DFT results

Q: What does RPBE give for Cu self-diffusion along the Σ13 (431)[-111] symmetric tilt grain boundary in fcc Cu (remark: the same calculation in r2SCAN missed its lab check)?
A: The diffusion barrier of the Cu vacancy along [1̄11] is 0.83 eV, the diffusion barrier of the Cu vacancy along [25̄7] is 0.83 eV, the Cu self-interstitial migration energy along [1̄11] is 0.87 eV and the Cu self-interstitial migration energy along [25̄7] is 0.87 eV.